Calculated properties

Compound  System  Theory  Remark  Result
CH2CCHCCH2* dissociating to CH2CCHCCH* + H* on Al/Cu-terminated η2-CuAl(001) (b < c < a)  -  rev-vdW-DF2  not checked against measurements  ΔEr (each adsorbed species calculated separately) 0.55 eV
dissociation of adsorbed HCHO into adsorbed CH2 and O on F-precovered Mo(110) (10.7 F atoms per nm²)  1.12 nm² cell  rev-vdW-DF2  not checked against measurements; the layer rearranges into a higher form than its reference, and a lower one may exist; the layer has a lower arrangement that the search missed  ΔEr (each adsorbed species calculated separately) -1.45 eV
decomposition of chemisorbed or physisorbed CHOH to surface-bound HCO and H on Al/Ru-terminated RuAl(110)  -  RPBE//rev-vdW-DF2  not checked against measurements  ΔEr (each adsorbed species calculated separately) -0.80 eV
AlBr2Cl* dissociation to AlBrCl* + Br* on the (110) face of Al-terminated D0₂₃ (ZrAl3-type) ZrAl3  -  r2SCAN+rVV10//rev-vdW-DF2  this method puts whole depositions too far uphill  ΔEr (each adsorbed species calculated separately) -0.08 eV
HfSi(210) surface reaction CH2OH* → HCHO* + H* (Si-terminated slab, cell edges b < c < a)  -  r2SCAN+rVV10//rev-vdW-DF2  not checked against measurements  ΔEr (each adsorbed species calculated separately) -0.76 eV
decomposition of adsorbed CH3N(CH)CH to adsorbed CH3NCH and adsorbed CH on the Pt(111) surface  -  r2SCAN+rVV10//rev-vdW-DF2  not checked against measurements  ΔEr (each adsorbed species calculated separately) -0.59 eV
clean ZrN(100) surface  etch step *Zr + *NH2 + HBr(g) → *Zr-Br + NH3(g) (HBr turning NH2 into NH3; once the site has reacted with 2 HBr), 1.36 nm² cell  r2SCAN+rVV10  not checked against measurements; other bonds change too  reaction energy ΔE = E(separated products) − E(separated reactants) -1.47 eV
CH2CHCH* → CH2CCH* + H* on Al/Rh-terminated RhAl(110) with 5.9 preadsorbed Al(CH3) per nm²  1.01 nm² cell  RPBE//rev-vdW-DF2  not checked against measurements; the layer rearranges into a higher form than its reference, and a lower one may exist; an adsorbed state may be short-lived  ΔEr (each adsorbed species calculated separately) 0.58 eV
SiH3CH3* dissociation to SiH2CH3* + H* on the (100) face of Ni-terminated δ-Ni2Si, axes chosen so that b < a < c, carrying 13.4 Si per nm²  1.05 nm² cell  RPBE//rev-vdW-DF2  not checked against measurements; the surface itself rearranges  ΔEr (each adsorbed species calculated separately) -1.33 eV
dissociation of adsorbed SiI2N(CH3)2 into adsorbed SiIN(CH3)2 and I on Si/Ti-terminated C54 TiSi2(131) (a < b < c setting)  -  optB88-vdW//rev-vdW-DF2  not checked against measurements; an adsorbate has partly split; a bond is so stretched that an adsorbate may be little more than its pieces  ΔEr (each adsorbed species calculated separately) -1.30 eV
α-AlF3(01-12) at its sixfold site  ligand transfer F* + AlCl(CH3)2 → CH3* + AlFCl(CH3), which hands CH3 to a top Al atom (originally bonded to 6 F; already with 1 CH3 in place of as many F), 1.92 nm² cell  HSE06-D3(BJ)//r2SCAN+rVV10  not checked against measurements; the product has a lower form  reaction energy ΔE = E(separated products) − E(separated reactants) 2.10 eV; product desorption energy 2.54 eV
*POF3 → *PF3 + *O over Rh(100)  -  rev-vdW-DF2  not checked against measurements  ΔEr (each adsorbed species calculated separately) -0.44 eV
the reaction CH3CHCH2* → CH3CHCH* + H* on Al-terminated NiAl(100)  -  r2SCAN+rVV10//rev-vdW-DF2  not checked against measurements  ΔEr (each adsorbed species calculated separately) 0.10 eV
cyclo[CH2CH2CHCHCH]* decomposition to adsorbed cyclopentadiene and adsorbed atomic hydrogen on Al-terminated Ni2Al3(10-11)  -  r2SCAN+rVV10//rev-vdW-DF2  not checked against measurements  ΔEr (each adsorbed species calculated separately) -0.05 eV
reaction CN* → C* + N* on Ir(211) precovered with 3.7 CHC per nm²  1.09 nm² cell  RPBE//rev-vdW-DF2  not checked against measurements; the search may have missed a lower arrangement of the layer  ΔEr (each adsorbed species calculated separately) 0.80 eV
the reaction CH3CH2I* → CH2CH2I* + H* on Ru(0001) precovered with 2.9 PF3 per nm²  1.02 nm² cell  optB88-vdW//rev-vdW-DF2  not checked against measurements; an adsorbed state may be short-lived  ΔEr (each adsorbed species calculated separately) 0.09 eV
amorphous-phase InGaZnO4  reaction Zn-O + H2 → Zn-H + H-O of one molecule with one Zn-O bond, at one 1.99 Å bond picked as typical, with the attacked Zn bonded to 4 O, and the leaving O to 3 Zn and 1 In at angles of 107°, 108° and 126° to the bond  PBE0-D3(BJ) on r2SCAN+rVV10 geometries  the same calculation in r2SCAN+rVV10 missed its lab check on reaction energies; a learned potential made the glass; other bonds change too; the search is unsure in glasses with a metal; reducing the cations instead may be far more favourable  E(product) − E(empty glass) − E(free molecule) 1.24 eV
OH-terminated α-quartz SiO2(0001) (9.7 geminal silanols/nm²)  etch step (*O)2Si(OH)2 + HCl(g) + H2O(g) → (*O)2SiCl(OH) + H2O(g) + H2O(g) (HCl replacing OH, with H2O as the proton's relay), 1.44 nm² cell  ωB97M-V//r2SCAN+rVV10  not checked against measurements  reaction energy ΔE = E(separated products) − E(separated reactants) 0.48 eV; reaction energy with products still adsorbed, relative to the separated reactants -0.20 eV; energy change on desorption of both gaseous products 0.68 eV
reaction HfH(NH2)CpCl2* → HfH(NH2)Cl2* + (Cp)* on Hf/N-terminated HfN(100)  -  r2SCAN+rVV10//rev-vdW-DF2  this method puts whole depositions too far uphill  ΔEr (each adsorbed species calculated separately) -0.34 eV
the reaction ZrCp2Cl* → ZrCpCl* + (Cp)* on Si-terminated ZrSi2(021) (axes c < a < b)  -  RPBE//rev-vdW-DF2  this method puts whole depositions too far uphill  ΔEr (each adsorbed species calculated separately) -0.22 eV
the reaction Si2H6* + Cl* → SiH3SiH2* + HCl* on Co/Si-terminated CoSi(100) precovered with 8.5 Cl per nm²  1.17 nm² cell  RPBE//rev-vdW-DF2  not checked against measurements; the surface itself rearranges; it may split as it lands; the layer rearranges into a higher form than its reference, and a lower one may exist  ΔEr (each adsorbed species calculated separately) 1.07 eV
Si(111) with one H on each top Si atom  etch step (*Si)SiF3 + F(g) → *Si• + SiF4(g) (F• breaking the last Si-Si back bond), 1.15 nm² cell  HSE06-D3(BJ)//r2SCAN+rVV10  not checked against measurements; its electronic state is in doubt  reaction energy with products still adsorbed, relative to the separated reactants -3.77 eV; product desorption energy 0.27 eV
(100) facet of HfF4  ligand transfer F* + Al(CH3)3 → CH3* + AlF(CH3)2, which hands CH3 to a top Hf atom (originally bonded to 6 F; already with 2 CH3 in place of as many F), 1.52 nm² cell  rev-vdW-DF2//r2SCAN+rVV10  not checked against measurements; the ligand ends on another atom; the product has a lower form  reaction energy ΔE = E(separated products) − E(separated reactants) 1.19 eV
amorphous ZnSnO3  reaction Zn-O + H2O → Zn-OH + H-O of one molecule with one Zn-O bond, at one 2.01 Å bond picked for a low transition state, with the attacked Zn bonded to 4 O, and the leaving O to 2 Sn and 1 Zn at angles of 98° and 132° to the bond  PBE0-D3(BJ) on r2SCAN+rVV10 geometries  the same calculation in r2SCAN+rVV10 missed its lab check on reaction energies; a learned potential made the glass; other bonds change too; the search is unsure in glasses with a metal; includes a lasting rearrangement of the glass  E(product) − E(empty glass) − E(free molecule) -0.19 eV
*SiHBr2 → *SiHBr + *Br over W(110)  -  r2SCAN+rVV10//rev-vdW-DF2  not checked against measurements  ΔEr (each adsorbed species calculated separately) -1.30 eV
monoclinic HfO2(-111) bearing 2.3 terminal OH, 2.3 bridging OH and 2.3 H2O per nm² (hydroxylated)  reaction O-H* + Hf(NEtMe)4 → O-Hf(NEtMe)3* + HNEtMe (first ligand exchange), 1.31 nm² cell  r2SCAN+rVV10  not checked against measurements; other bonds change too  reaction energy after byproduct desorption, relative to the separated reactants -0.80 eV; desorption energy of the gas-phase product 0.90 eV
pristine (1-102) facet of α-Al2O3  etch step *AlCl + HCl(g) → *AlCl-Cl + H (on 1 O) (HCl splitting its H-Cl bond; once the site has reacted with 1 HCl), 1.22 nm² cell  RPBE//r2SCAN+rVV10  not checked against measurements; other bonds change too  E(product) − E(separated reactants) -0.77 eV
amorphous SiOₓ with x = 1.75 (modelled as Si40O70)  reaction Si-Si + HCl → Si-Cl + H-Si of one molecule with one Si-Si bond, at one 2.38 Å bond picked as typical, with the attacked Si bonded to 3 O and 1 Si, and the leaving Si to 3 O and 1 Si at angles of 107°, 108° and 118° to the bond  PBE0-D3(BJ) on r2SCAN+rVV10 geometries  the same calculation in r2SCAN+rVV10 missed its lab check on reaction energies; the glass is a bond-switching model  E(product) − E(empty glass) − E(free molecule) 0.20 eV
reaction Al(C2H5)(Cp)* → Al(C2H5)* + (Cp)* on Al/Cu-terminated θ-CuAl2(101)  -  RPBE//rev-vdW-DF2  this method puts whole depositions too far uphill  ΔEr (each adsorbed species calculated separately) -0.17 eV
decomposition of chemisorbed or physisorbed CH3NCH2 to surface-bound CH3NCH and H on Co/Si-terminated CoSi2(110)  -  RPBE//rev-vdW-DF2  not checked against measurements  ΔEr (each adsorbed species calculated separately) 0.26 eV
SiH3Cl* → SiH2Cl* + H* over Si-terminated Mo3Si(110) in the presence of 3.7 N(CH3)2 per nm²  1.35 nm² cell  rev-vdW-DF2  not checked against measurements; an adsorbed state may be short-lived; the layer rearranges into a higher form than its reference, and a lower one may exist; the search may have missed a lower arrangement of the layer  ΔEr (each adsorbed species calculated separately) 0.22 eV
reaction Ti(HN(CH3)2)(N(CH3)2)Cp(NH)* → Ti(N(CH3)2)Cp(NH)* + HN(CH3)2* on N/Ti-terminated TiN(100)  -  r2SCAN+rVV10//rev-vdW-DF2  this method puts whole depositions too far uphill  ΔEr (each adsorbed species calculated separately) -1.53 eV